Simulation summary

Calculations on the (110) surface of K2HfO3 (Cmcm) with r2SCAN yield a VBM depth below vacuum of 3.6 eV.